Computed values

formula, space group, theory, "relative change in magnetic moment per unit volumetric strain, (dM/M)/(dV/V)", bulk modulus (K) [GPa]
Au2 Fe1 In1 O6, C2/c, r2SCAN+U, 0.10, 156